DFT results

Formula, Case, Method, Mayer bond order for the additional inter-reactant H-Al bond, sum of Hirshfeld atomic charges Σq over the fragment from reactant 1 [e]
pre-reaction complex of the gas-phase ligand exchange HfH₂F₂ + AlH₃ → HfH₃F + AlH₂F, in the singlet electronic state, ωB97X-D3(BJ), 0.66, -0.10